First-principles data

| Formula | Case | Theory | Remark | Result |
|---|---|---|---|---|
| platinum cluster containing 5 atoms, supported on aluminum(111) | most stable isomer not lying flat on the surface | r2SCAN+rVV10 | - | smallest Pt-Pt separation within the cluster 2.67 angstrom; d_min(Al_surf) 2.36 angstrom; cluster-projected net spin moment, Hirshfeld scheme 0.0 Bohr magnetons; cluster–support adhesion energy, E_adh (gas-phase cluster fixed in the adsorbed geometry as reference, positive for binding) 17.40 eV |
| 6-atom Pt cluster on bare Ti-terminated TiN(111) | most stable isomer not lying flat on the surface | PBEsol | the slab's magnetism may be an artefact | smallest Pt-Pt separation within the cluster 2.56 angstrom; d_min(Ti_surf) 2.44 angstrom; total Bader charge of the cluster -4.94 e; cluster-projected net spin moment, Hirshfeld scheme 0.0 Bohr magnetons; cluster–support adhesion energy, E_adh (gas-phase cluster fixed in the adsorbed geometry as reference, positive for binding) 27.44 eV |